Calculations on one Ta atom on suspended single-layer 1H-MoS$_2$ with two adjacent S2 double vacancies, each an empty column with HSE06+rVV10 on r²SCAN+rVV10 geometries (remark: the same calculation in r2SCAN+rVV10 missed its lab check; a lower state that displaces an atom of the sheet isn't counted) yield a maximum binding energy over all sites, relative to the free atom (positive = bound) of 8.02 eV and a ΔE at the most stable site, relative to an adatom on the defect-free sheet of -5.09 eV.

With r²SCAN+rVV10, we obtain for one Fe atom on free-standing pristine monolayer GaSe (remark: this method missed its lab check) a maximum binding energy over all sites, relative to the free atom (positive = bound) of 2.92 eV, an energy of the transition state for crossing the sheet, with the free atom as zero of -0.68 eV, an energy of the Fe atom at its global minimum site, bulk Fe as reference of 1.96 eV and a transition-state energy for passing through the sheet, relative to bulk Fe of 4.20 eV.

With r2SCAN, we obtain for the F-S pair (F on Cu's site and S on Cu's site) in Cu in Fm-3m (108-site supercell) (remark: this method missed its lab check on indium's pairs in Cu and Ag; the two sharing one site, which wasn't tried, may be lower) an E$_{bind}$ for the most energetically favourable geometry found (positive if bound) of 0.492 eV.

With RPBE on r²SCAN+rVV10 geometries, we obtain for one Cr atom on suspended monolayer 1H-MoS$_2$ where the two S atoms of one column are both exchanged for O (remark: the same calculation in r2SCAN+rVV10 missed its lab check) a maximum binding energy over all sites, relative to the free atom (positive = bound) of 0.94 eV and a ΔE at the most stable site, relative to an adatom on the defect-free sheet of -0.11 eV.

Calculations on one potassium atom on an unsupported 1T-SnS$_2$ monolayer with two sulfur vacancies, one on each side, at the closest possible distance with HSE06+rVV10 on r²SCAN+rVV10 geometries (remark: the same calculation in r2SCAN+rVV10 missed its lab check) yield a maximum binding energy over all sites, relative to the free atom (positive = bound) of 2.68 eV and a ΔE at the most stable site, relative to an adatom on the defect-free sheet of -0.11 eV.

Calculations on isolated Ru atom on free-standing monolayer 1H-MoS$_2$ stretched biaxially by 2%, with two closest-spaced S vacancies on opposite faces with r²SCAN+rVV10 (remark: this method missed its lab check) yield a maximum binding energy over all sites, relative to the free atom (positive = bound) of 4.93 eV, an energy of the transition state for crossing the sheet, with the free atom as zero of -3.44 eV, an energy of the Ru atom at its global minimum site, bulk Ru as reference of 1.74 eV, a transition-state energy for passing through the sheet, relative to bulk Ru of 3.23 eV, a ΔE at the most stable site, relative to an adatom on the defect-free sheet of -1.96 eV and a relative energy of the pass-through transition state (zero: adatom on pristine sheet) of -0.47 eV.

With RPBE on r²SCAN+rVV10 geometries, we obtain for single palladium adatom on suspended monolayer PtSe$_2$ (1T polytype) without defects (remark: the same calculation in r2SCAN+rVV10 missed its lab check) a maximum binding energy over all sites, relative to the free atom (positive = bound) of 1.72 eV.

With RPBE on r²SCAN+rVV10 geometries, we obtain for one Ni atom on unsupported monolayer h-BN with a four-atom pore (one B and its three neighbours missing) (remark: the same calculation in r2SCAN+rVV10 missed its lab check) a maximum binding energy over all sites, relative to the free atom (positive = bound) of 3.17 eV and a ΔE at the most stable site, relative to an adatom on the defect-free sheet of -2.74 eV.

Calculations on the Ti_Ir-N_i pair in Ir in No. 225 (108-atom host supercell, defects separated by 1.87 Å, no host atom adjacent to both, 3 iridium atoms next to the nitrogen) with r2SCAN (remark: not checked against measurements) yield a binding energy (positive for attraction) of 0.346 eV.

Calculations on one tin atom on an unsupported 1T-TiS$_2$ monolayer with two sulfur vacancies, one on each side, at the closest possible distance with RPBE on r²SCAN+rVV10 geometries (remark: the same calculation in r2SCAN+rVV10 missed its lab check; includes a lasting relaxation of the sheet; the empty opening is metastable) yield a maximum binding energy over all sites, relative to the free atom (positive = bound) of 2.65 eV, an energy of the transition state for crossing the sheet, with the free atom as zero of -0.92 eV, a ΔE at the most stable site, relative to an adatom on the defect-free sheet of 0.24 eV and a relative energy of the pass-through transition state (zero: adatom on pristine sheet) of 1.97 eV.

With HSE06+rVV10 on r²SCAN+rVV10 geometries, we obtain for single Sb adatom on a free-standing pristine 1H-MoTe$_2$ monolayer (remark: the same calculation in r2SCAN+rVV10 missed its lab check) a maximum binding energy over all sites, relative to the free atom (positive = bound) of 0.49 eV and an energy of the transition state for crossing the sheet, with the free atom as zero of 1.91 eV.

With r²SCAN+rVV10, we obtain for one platinum atom on an unsupported 1T-PtSe$_2$ monolayer with two selenium vacancies, one on each side, at the closest possible distance (remark: this method missed its lab check) a maximum binding energy over all sites, relative to the free atom (positive = bound) of 6.12 eV, an energy of the transition state for crossing the sheet, with the free atom as zero of -4.26 eV, an energy of the Pt atom at its global minimum site, bulk Pt as reference of -0.01 eV, a transition-state energy for passing through the sheet, relative to bulk Pt of 1.85 eV, a ΔE at the most stable site, relative to an adatom on the defect-free sheet of -2.59 eV and a relative energy of the pass-through transition state (zero: adatom on pristine sheet) of -0.72 eV.

Calculations on a single Ni atom on free-standing graphene with a divacancy whose rim is decorated with one H on each of its 4 atoms with HSE06+rVV10 on r²SCAN+rVV10 geometries (remark: the same calculation in r2SCAN+rVV10 missed its lab check) yield a maximum binding energy over all sites, relative to the free atom (positive = bound) of 1.33 eV, an energy of the transition state for crossing the sheet, with the free atom as zero of -0.49 eV, a ΔE at the most stable site, relative to an adatom on the defect-free sheet of -0.76 eV and a relative energy of the pass-through transition state (zero: adatom on pristine sheet) of 0.08 eV.

With HSE06+rVV10 on r²SCAN+rVV10 geometries, we obtain for single tin adatom on suspended monolayer SnS$_2$ (1T polytype) without defects (remark: the same calculation in r2SCAN+rVV10 missed its lab check; may not be converged) a maximum binding energy over all sites, relative to the free atom (positive = bound) of 2.28 eV.

Calculations on the Ti_Al–F_Al pair (with F off-center) in Al in No. 225 (108 atoms in the defect-free supercell) with RPBE on rescaled r²SCAN geometries (remark: the same calculation in r2SCAN missed its lab check on indium's pairs in Cu and Ag; takes r2SCAN's k-mesh correction, which is too large for this functional; may include binding to the vacancy beside F; the interaction reaches far, so further shells and periodic images may matter; may not be converged with the k-mesh) yield an E$_{bind}$ for the most energetically favourable geometry found (positive if bound) of 0.116 eV.

With rev-vdW-DF2 on r²SCAN+rVV10 geometries, we obtain for one Cr atom on free-standing monolayer h-BN with a six-atom hole (one ring) (remark: the same calculation in r2SCAN+rVV10 missed its lab check) a maximum binding energy over all sites, relative to the free atom (positive = bound) of 4.60 eV and a ΔE at the most stable site, relative to an adatom on the defect-free sheet of -4.35 eV.

With RPBE on r²SCAN+rVV10 geometries, we obtain for single Ag adatom on a free-standing pristine 1H-WSe$_2$ monolayer (remark: the same calculation in r2SCAN+rVV10 missed its lab check) a maximum binding energy over all sites, relative to the free atom (positive = bound) of 0.07 eV and an energy of the transition state for crossing the sheet, with the free atom as zero of 5.31 eV.

With RPBE on r²SCAN+rVV10 geometries, we obtain for single Zn atom on suspended graphene with a hexavacancy (one C6 ring missing) whose 6 rim atoms are each saturated with one H (remark: the same calculation in r2SCAN+rVV10 missed its lab check) a maximum binding energy over all sites, relative to the free atom (positive = bound) of -0.11 eV, an energy of the transition state for crossing the sheet, with the free atom as zero of 2.21 eV, a ΔE at the most stable site, relative to an adatom on the defect-free sheet of 0.01 eV and a relative energy of the pass-through transition state (zero: adatom on pristine sheet) of 2.11 eV.

With RPBE on r²SCAN+rVV10 geometries, we obtain for one Ga atom on free-standing graphene with a four-atom hole (one C and its three neighbours) whose 6 rim atoms each carry one H (remark: the same calculation in r2SCAN+rVV10 missed its lab check) a maximum binding energy over all sites, relative to the free atom (positive = bound) of 1.32 eV, an energy of the transition state for crossing the sheet, with the free atom as zero of 0.22 eV, a ΔE at the most stable site, relative to an adatom on the defect-free sheet of -0.84 eV and a relative energy of the pass-through transition state (zero: adatom on pristine sheet) of 0.70 eV.

Calculations on one Pd adatom on a free-standing one-layer h-BN sheet with a single B vacancy whose 3 rim atoms are O in place of the host atoms with r²SCAN+rVV10 (remark: this method missed its lab check) yield a maximum binding energy over all sites, relative to the free atom (positive = bound) of 1.32 eV, an energy of the transition state for crossing the sheet, with the free atom as zero of 1.09 eV, an energy of the Pd atom at its global minimum site, bulk Pd as reference of 3.12 eV, a transition-state energy for passing through the sheet, relative to bulk Pd of 5.53 eV, a ΔE at the most stable site, relative to an adatom on the defect-free sheet of -0.03 eV and a relative energy of the pass-through transition state (zero: adatom on pristine sheet) of 2.38 eV.

Calculations on one Pt atom on free-standing graphene with a divacancy whose 4 rim atoms are replaced by N with RPBE on r²SCAN+rVV10 geometries (remark: the same calculation in r2SCAN+rVV10 missed its lab check) yield a maximum binding energy over all sites, relative to the free atom (positive = bound) of 6.49 eV and a ΔE at the most stable site, relative to an adatom on the defect-free sheet of -5.40 eV.

With RPBE on r²SCAN+rVV10 geometries, we obtain for one Zr atom on free-standing monolayer 1H-MoS2 with two S vacancies, one in each face and as close as they can be (remark: the same calculation in r2SCAN+rVV10 missed its lab check) a maximum binding energy over all sites, relative to the free atom (positive = bound) of 5.54 eV, an energy of the transition state for crossing the sheet, with the free atom as zero of -1.25 eV, a ΔE at the most stable site, relative to an adatom on the defect-free sheet of -3.02 eV and a relative energy of the pass-through transition state (zero: adatom on pristine sheet) of 1.27 eV.

With rev-vdW-DF2 on r²SCAN+rVV10 geometries, we obtain for one Sn atom on free-standing monolayer h-BN with a four-atom hole (one B and its three neighbours) (remark: the same calculation in r2SCAN+rVV10 missed its lab check) a maximum binding energy over all sites, relative to the free atom (positive = bound) of 1.30 eV, an energy of the transition state for crossing the sheet, with the free atom as zero of 0.44 eV, a ΔE at the most stable site, relative to an adatom on the defect-free sheet of -0.78 eV and a relative energy of the pass-through transition state (zero: adatom on pristine sheet) of 0.96 eV.

Calculations on one Mo atom on free-standing graphene with a divacancy whose 4 rim atoms are replaced by N with r²SCAN+rVV10 (remark: this method missed its lab check) yield a maximum binding energy over all sites, relative to the free atom (positive = bound) of 6.22 eV, an energy of the transition state for crossing the sheet, with the free atom as zero of -5.88 eV, an energy of the Mo atom at its global minimum site, bulk Mo as reference of -0.23 eV, a transition-state energy for passing through the sheet, relative to bulk Mo of 0.11 eV, a ΔE at the most stable site, relative to an adatom on the defect-free sheet of -5.93 eV and a relative energy of the pass-through transition state (zero: adatom on pristine sheet) of -5.59 eV.

With rev-vdW-DF2 on r²SCAN+rVV10 geometries, we obtain for one Sb atom on a free-standing 1H-WSe$_2$ monolayer with a top-bottom Se vacancy pair at the closest possible separation (remark: the same calculation in r2SCAN+rVV10 missed its lab check) a maximum binding energy over all sites, relative to the free atom (positive = bound) of 2.84 eV, an energy of the transition state for crossing the sheet, with the free atom as zero of -0.16 eV, a ΔE at the most stable site, relative to an adatom on the defect-free sheet of -2.54 eV and a relative energy of the pass-through transition state (zero: adatom on pristine sheet) of 0.14 eV.

With r²SCAN+rVV10, we obtain for a lone palladium (Pd) atom on free-standing pristine monolayer 1H-WSe$_2$, lattice stretched 2% in both in-plane directions (remark: this method missed its lab check) a maximum binding energy over all sites, relative to the free atom (positive = bound) of 2.40 eV, an energy of the transition state for crossing the sheet, with the free atom as zero of 0.47 eV, an energy of the Pd atom at its global minimum site, bulk Pd as reference of 2.04 eV and a transition-state energy for passing through the sheet, relative to bulk Pd of 4.91 eV.

Calculations on one Mo atom on free-standing monolayer 1H-MoS2 with two S vacancies, one in each face and as close as they can be, at 4% biaxial tension with r²SCAN+rVV10 (remark: this method missed its lab check) yield a maximum binding energy over all sites, relative to the free atom (positive = bound) of 4.66 eV, an energy of the transition state for crossing the sheet, with the free atom as zero of -3.29 eV, an energy of the Mo atom at its global minimum site, bulk Mo as reference of 1.33 eV, a transition-state energy for passing through the sheet, relative to bulk Mo of 2.70 eV, a ΔE at the most stable site, relative to an adatom on the defect-free sheet of -2.98 eV and a relative energy of the pass-through transition state (zero: adatom on pristine sheet) of -1.61 eV.

Calculations on Sb adatom on a free-standing graphene sheet with a C monovacancy edged by 3 N dopants, one on each rim site with rev-vdW-DF2 on r²SCAN+rVV10 geometries (remark: the same calculation in r2SCAN+rVV10 missed its lab check) yield a maximum binding energy over all sites, relative to the free atom (positive = bound) of 2.61 eV, an energy of the transition state for crossing the sheet, with the free atom as zero of 1.92 eV, a ΔE at the most stable site, relative to an adatom on the defect-free sheet of -2.43 eV and a relative energy of the pass-through transition state (zero: adatom on pristine sheet) of 2.10 eV.

With rev-vdW-DF2 on r²SCAN+rVV10 geometries, we obtain for one Na atom on free-standing pristine monolayer 1T-ZrS2 (remark: the same calculation in r2SCAN+rVV10 missed its lab check) a maximum binding energy over all sites, relative to the free atom (positive = bound) of 2.45 eV.

With r²SCAN+rVV10, we obtain for one aluminum atom on free-standing monolayer 1H-WS$_2$ with a vacancy of one tungsten and three of its sulfur neighbours (cut from the upper face) (remark: this method missed its lab check) a maximum binding energy over all sites, relative to the free atom (positive = bound) of 4.51 eV, an energy of the transition state for crossing the sheet, with the free atom as zero of -2.94 eV, an energy of the Al atom at its global minimum site, bulk Al as reference of -0.77 eV, a transition-state energy for passing through the sheet, relative to bulk Al of 0.79 eV, a ΔE at the most stable site, relative to an adatom on the defect-free sheet of -3.42 eV and a relative energy of the pass-through transition state (zero: adatom on pristine sheet) of -1.85 eV.

Calculations on one palladium atom on an unsupported 1T-ZrS$_2$ monolayer with two sulfur vacancies, one on each side, at the closest possible distance with rev-vdW-DF2 on r²SCAN+rVV10 geometries (remark: the same calculation in r2SCAN+rVV10 missed its lab check; the empty opening is metastable) yield a maximum binding energy over all sites, relative to the free atom (positive = bound) of 4.51 eV, an energy of the transition state for crossing the sheet, with the free atom as zero of -3.50 eV, a ΔE at the most stable site, relative to an adatom on the defect-free sheet of -0.83 eV and a relative energy of the pass-through transition state (zero: adatom on pristine sheet) of 0.18 eV.

With rev-vdW-DF2, we obtain for Sn adatom on a free-standing 1H-NbS$_2$ monolayer containing a single top-layer S vacancy (remark: the same calculation in r2SCAN+rVV10 missed its lab check) a maximum binding energy over all sites, relative to the free atom (positive = bound) of 3.63 eV, an energy of the transition state for crossing the sheet, with the free atom as zero of 0.52 eV, an energy of the Sn atom at its global minimum site, bulk Sn as reference of -0.33 eV, a transition-state energy for passing through the sheet, relative to bulk Sn of 3.81 eV, a ΔE at the most stable site, relative to an adatom on the defect-free sheet of 0.62 eV and a relative energy of the pass-through transition state (zero: adatom on pristine sheet) of 4.77 eV.